Calculated properties

Within r2SCAN+rVV10, a single Cr adatom on Ru(0001) (remark: functionals disagree on its spin) is found to have a distance to the nearest Ru atom (at its lowest site) of 2.51 Å, a height above the clean surface's outermost atom (at its lowest site) of 1.93 Å, a Bader charge (at its lowest site) of 0.61 e, a magnitude of its Hirshfeld spin moment (at its lowest site) of 3.90 μB and an energy in the hcp hollow less that in the fcc hollow of -0.150 eV.

Within DFT-PBEsol, a lone Ru adatom on Cu(111) with Ru substituting for one in four surface-layer atoms (remark: the adatom is metastable, as it's lower once it enters or rearranges the surface; functionals disagree on its spin; the added element's arrangement is assumed) is found to have a distance to the nearest Ru atom (at its lowest site) of 2.17 Å, a height above the clean surface's outermost atom (at its lowest site) of 1.76 Å, a Bader charge (at its lowest site) of 0.03 e and a magnitude of its Hirshfeld spin moment (at its lowest site) of 0.00 μB.